At the DFT (PBEsol) level, the SrAgCu2Sb2 (10-10) surface (#164) (d_slab = 3.8 Å) (remark: doubtful) shows a work function of 4.17 eV.

According to DFT (r2SCAN), a (001) slab of Ti5O2 (ca. 8 Å thick) has a work function of 3.01 eV.

According to DFT (PBEsol), the Zr2Co2Sn (100) surface (#65) (d_slab = 3.9 Å) has a work function of 3.87 eV.

According to DFT (r2SCAN), the CrRh3 (111) surface (#221) (d_slab = 4.3 Å) (remark: doubtful) has a work function of 4.96 eV.

At the HSEsol level, the Hf6ZrTi2 (10-10) surface (#191) (d_slab = 8.4 Å) shows a work function of 3.33 eV.

At the DFT (PBEsol) level, a (100) slab of MgCdZn4O6 (thickness ≈ 13 Å, indexed as {001} in the underlying tetragonal cell, Cu substituted for the outermost Zn) (remark: doubtful) shows a work function of 5.43 eV.

At the optB88-vdW level, the SrMn2C2 (100) surface (#139) (d_slab = 5.3 Å) shows a work function of 3.30 eV.

At the DFT (r2SCAN) level, the Ba2Pb (001) surface (#62) (d_slab = 5.3 Å) shows a work function of 1.85 eV.

According to HSE12s, a (010) film of YPtAg (about 14 Å thick (on the ordered crystal's own axes), with Lu for the outermost Y) has a work function of 2.86 eV.

At the DFT (PBEsol) level, the HfZr2TiN4 (11-20) surface (#156) (d_slab = 4.6 Å) shows a work function of 3.65 eV.

At the hybrid DFT (HSE06) level, the Mn6Co5Ga (010) surface (#65) (d_slab = 12.0 Å) shows a work function of 4.02 eV.

At the r²SCAN+D3(BJ)-ATM level, the Sc4AsS3 (100) surface (#139) (d_slab = 13.1 Å) shows a work function of 3.00 eV.

According to SCAN+rVV10, the PdSnSe2 (11-20) surface (#166) (d_slab = 3.9 Å) has a work function of 4.68 eV.

According to DFT (PBEsol), the Hf5Zn (110) surface (#123) (d_slab = 6.7 Å) has a work function of 4.17 eV.

Experimentally, Pd (Fm-3m) has a work function of 4.99 eV (value at 0 K, vacuum thermionic emission). According to hybrid DFT (HSE06), the (0001) surface of Pd (R-3m) (20.4 Å film) has a work function of 5.35 eV.

At the hybrid DFT (HSE06) level, the AuCu3Sn2Bi2 (11-20) surface (#156) (d_slab = 8.6 Å) shows a work function of 4.45 eV.

At the DFT (r2SCAN) level, the Ca3Zn2Ga (110) surface (#123) (d_slab = 7.6 Å) shows a work function of 3.18 eV.

According to vdW-DF2, the SrPtAuAl5 (100) surface (#44) (d_slab = 4.1 Å) has a work function of 3.37 eV.

At the MVS level, a (100) film of TiIrAl2 (about 8 Å thick, with Pt for the outermost Al) shows a work function of 4.49 eV.

At the BEEF-vdW level, the Ca5ZnIn4 (110) surface (#123) (d_slab = 10.7 Å) (remark: doubtful: the cells may differ in a second way, such as a distortion that only some of them made, so their differences needn't come from the stated change) shows a work function of 3.36 eV.

According to DFT (PBEsol), the (110) surface of TiNi3Zn2 (P4/mmm) (7.7 Å film) has a work function of 4.39 eV.

At the hybrid DFT (HSE06) level, the Ti2CoCu (110) surface (#225) (d_slab = 4.2 Å) shows a work function of 3.96 eV.

At the HSE06+D3(BJ) level, a two-dimensional crystal of TaPt2S3Se3 (#8) (2-layer) (remark: doubtful) shows a work function of 4.56 eV.

According to BEEF-vdW, the RhCo (110) surface (#123) (d_slab = 9.2 Å) has a work function of 4.92 eV.

According to hybrid DFT (HSE06), the Au5Ag6Sn (001) surface (#71) (d_slab = 18.4 Å) has a work function of 4.44 eV.

According to optB88-vdW, the Ca2Pt2Pd2P3 (100) surface (#119) (d_slab = 4.1 Å) has a work function of 4.33 eV.

At the hybrid DFT (HSE06) level, the CaTaN2 (10-10) surface (#166) (d_slab = 4.5 Å) shows a work function of 3.00 eV.

At the hybrid DFT (HSE06) level, the mu-Ta6Co7 (10-11) surface (d_slab = 8.2 Å) shows a work function of 4.11 eV.

At the hybrid DFT (HSE06) level, the (100) surface of Pd8Au2Te (C2/m) (20.6 Å film) shows a work function of 5.09 eV.

At the DFT (PBEsol) level, the Fe3Co3Pt2Ni2 (110) surface (#99) (d_slab = 7.9 Å) shows a work function of 5.13 eV.

According to r²SCAN+SOC, the IrCuB (010) surface (#43) (d_slab = 9.9 Å) has a work function of 5.28 eV.

At the TM level, the (001) surface of TaPd3 (P21/m) (9.0 Å film) shows a work function of 4.86 eV.